First-principles data

We ran r2SCAN+D3(BJ) on the Sc₅AuCu₄(101) surface (P4/mmm, no. 123) (12.7 Å thick layer) and found that its electron work function is 3.62 eV. When the ScZnIn₂(001) surface (Cmcm, no. 63) (12.4 Å thick layer) is calculated with PBEsol, the electron work function is 3.99 eV. We ran r2SCAN on the hexagonal close-packed Sn(112̄0) surface (10.1 Å thick layer) and found that its electron work function is 4.05 eV. Experimentally, Sn (phase not stated) has a work function of 4.42 eV (relatively uncertain value, contact potential difference). When the (110) surface of Ni7Zn3 (C2/m) (10.3 Å film) is calculated with optB88-vdW, the electron work function is 4.34 eV.